| Crystal | Symmetry | Case | Theory | Remark | E_surf [J m⁻²] |
|---|---|---|---|---|---|
| intermetallic Ni2ZrSn | #225 | (3 3 1)-oriented surface, no spin | r2SCAN | - | 1.73 |
| Ca2CeO4 (calcium cerium oxide) | #55 | (1 1 1)-oriented surface | r2SCAN | - | 0.97 |
| Ca3Cu2Si2 (calcium copper silicide) | #44 | (0 0 1)-oriented surface | r2SCAN | - | 0.54 |
| NbSiS | #71 | (1 0 3)-oriented surface | PBE | - | 1.09 |
| HfPdGe | Pnma | (101) surface | r²SCAN+rVV10 | - | 2.31 |
| LiMgHf2Ge2 (lithium magnesium hafnium germanide) | #115 | (0 0 1)-oriented surface | PBE | - | 0.99 |
| ThRhGe | Pnma | (201) surface | r2SCAN | perhaps lowered by a distortion | 1.17 |
| intermetallic Nb5Ga4 | #193 | (21-31)-oriented surface | r2SCAN | - | 2.26 |